Simulation summary

Q: What does r²SCAN give for Mn replacing W (Mn_W) in WMoCuAl5 in P4/mmm, #123 (1 in 4)?
A: The near-Fermi-level density of states (DOS, window half-width ≈ 0.4 eV) is 0.168 states/eV per atom, the spin polarization near the Fermi level is -3.00 %, the net spin magnetization integrated over the cell is 1.465 μB and the largest on-site spin moment is 2.508 μB.

Task: estimate the LDA result for the (100) surface of SrCaZnP2 in Cmc21 (8.2 Å film).
Answer: calculated band-gap energy 0.73 eV

Task: estimate the r²SCAN result for a (001)-oriented surface of MoCo2 in Cmcm, #63 (4.1 Å film).
Answer: magnetization M 0.95 μB/atom

Q: What does PBEsol give for PbSe2 in Pa-3?
A: The unit-cell edge length a is 7.144 Å, the volumetric mass density is 6.651 g/cm³, the average nearest-neighbor distance ⟨dNN⟩ is 2.596 Å and the minimum distance between any two atoms is 2.371 Å.

Task: estimate the HSE06 result for the (110) surface of Sc2ZrPd3 in P4/mmm (9.1 Å film).
Answer: calculated band-gap energy 0.00 eV

Task: estimate the r²SCAN result for Y replacing Ti (Y_Ti) in TiAu2 in I4/mmm, #139 (1 in 9).
Answer: energy of substitution -0.81 eV

Q: What does r²SCAN give for a neutral missing Nb atom (V_Nb) (site 4 of 5) in Nb14WFe in P4/mmm, #123 (32-atom cell) (remark: doubtful)?
A: The net spin magnetization integrated over the cell is 1.547 μB.

Task: estimate the r2SCAN+rVV10 result for a neutral missing W atom (V_W) in MnWO4 (manganese tungsten oxide) in Cmcm, #63 (36-atom cell, from the pure elements) (remark: not the ground state).
Answer: E_form 9.61 eV

Q: What does PBEsol give for a (110)-oriented surface of FeW3 in Fm-3m, #225 (4.4 Å film)?
A: The work function φ is 4.77 eV.

Task: estimate the WC result for a (100)-oriented film of CaScSe2 (about 8 Å thick ({110} on the underlying cubic axes), with Mg for the outermost Ca).
Answer: calculated band-gap energy 0.00 eV

Q: What does r2SCAN+SOC give for a (010)-oriented surface of Ta2Rh3 in Fdd2, #43 (9.8 Å film)?
A: The work function φ is 4.55 eV.

Task: estimate the LDA result for a (010)-oriented surface of Ta5Mo in Cmmm, #65 (6.9 Å film).
Answer: work function φ 5.02 eV